1. monoclinic HfO2 (space group P21/c), Y on Hf's site next to interstitial Cu, charge +1, spin 1/2, about C1 symmetry, nucleus: Cu with 4 O at 1.90 to 1.92 Å and 2 Hf at 2.55 Å, part of the defect and with the most spin: HSE06 (remark: not checked against measurements) ⁶³Cu quadrupole coupling constant C_Q 16.1 MHz, asymmetry of the EFG tensor 0.27